First-principles data

GGA-PBEsol predicts that neutral V_O in TlSr2NbO6 [#14] has a change of the net moment by a vacancy of 0.00 μB.
r²SCAN gives neutral V_Ti in KTiON [#61] a change of the net moment by a vacancy of 2 μB.
r²SCAN predicts that neutral V_Ag in Zr5AgHg2 [#139] has a change of the net moment by a vacancy of 0.29 μB.
r²SCAN+rVV10 gives neutral V_Cd in Cd3InSbTe3 [#160] a change of the net moment by a vacancy of 0.96 μB.
r²SCAN predicts that a neutral N vacancy in Ti3B8O6N8 [P-3] has a change of the net moment by a vacancy of 1 μB.
r²SCAN gives neutral V_Bi in bismuth scandium oxide [#161] a change of the net moment by a vacancy of 1 μB.
r²SCAN predicts that neutral V_Ca in Ca8Sn2Te9 [#164] has a change of the net moment by a vacancy of 0.00 μB.
r²SCAN predicts that a neutral N vacancy in Th5N6F2 [R-3m] has a change of the net moment by a vacancy of 1 μB.
r²SCAN gives a neutral O vacancy in monoclinic ZrO2 [P21/c] a change of the net moment by a vacancy of 0.00 μB.
r²SCAN+rVV10 gives neutral V_Te in LiIn4Al3As6Te2 [#81] a change of the net moment by a vacancy of 0.00 μB.
r²SCAN gives neutral V_Sn in Sc4RhSn4 [#12] a change of the net moment by a vacancy of 0.00 μB.
r²SCAN+rVV10 gives neutral V_Br in Ba3AlTe4Br [#140] a change of the net moment by a vacancy of 1 μB.
r²SCAN+U predicts that neutral V_O in ordered CaHf0.5Ti0.5O3 [#14] has a change of the net moment by a vacancy of 2 μB.
PBE0 predicts that neutral V_O in alpha-lithium aluminium oxide [#166] has a change of the net moment by a vacancy of 0.00 μB.
HSE predicts that neutral V_O in In2(TeO3)3 [#176] has a change of the net moment by a vacancy of 0.00 μB.
r²SCAN+rVV10 gives neutral V_S in K3Sr16Sm5SbAsS22 [#1] (remark: 4f moments left out) a change of the net moment by a vacancy of 0.94 μB.
r²SCAN predicts that neutral V_O in K2Hf(AsO4)2 [#147] has a change of the net moment by a vacancy of 0.00 μB.
r²SCAN predicts that neutral V_Pt in Mg6Pt5Zn [#10] has a change of the net moment by a vacancy of 0.00 μB.
r²SCAN+rVV10 predicts that a neutral Te vacancy in RuIrSbTeS2 [P21] has a change of the net moment by a vacancy of 0.00 μB.
r²SCAN predicts that neutral V_Mn in MnRu2Ga3 [#5] has a change of the net moment by a vacancy of 3.9 μB.
r²SCAN predicts that neutral V_N in Li7Zr4N7 [#156] has a change of the net moment by a vacancy of 0.00 μB.
r²SCAN gives neutral V_N in CaB3N [#14] a change of the net moment by a vacancy of 0.00 μB.
r²SCAN+U predicts that neutral V_O in BaMg6Al6Ti2O20 [#148] has a change of the net moment by a vacancy of 0.00 μB.
r²SCAN gives a neutral La vacancy in LaPtSi [I41md] a change of the net moment by a vacancy of 0.00 μB.
r²SCAN+rVV10 predicts that neutral V_I in Ba3BiI3 [#214] has a change of the net moment by a vacancy of 1 μB.
r²SCAN+rVV10 predicts that neutral V_Se in Y2ZnSe4 [#186] has a change of the net moment by a vacancy of 0.00 μB.
r²SCAN+rVV10 gives a neutral Te vacancy in HgMo2Te4 [R-3m] a change of the net moment by a vacancy of 0.00 μB.
r²SCAN gives neutral V_O in CsNbTeO6 [#74] a change of the net moment by a vacancy of 0.00 μB.
r²SCAN+rVV10 gives neutral V_Te in La4GaTe3 [#13] a change of the net moment by a vacancy of 0.00 μB.
r²SCAN+rVV10 predicts that neutral V_Ge in Ag2MgGeSe4 [#111] has a change of the net moment by a vacancy of 0.00 μB.
r²SCAN+rVV10 gives a neutral Ag vacancy in Cs12Ag5BiCuV5Te24 [P1] a change of the net moment by a vacancy of 0.94 μB.
r²SCAN gives neutral V_N in Hf8C3N4 [#12] a change of the net moment by a vacancy of 0.00 μB.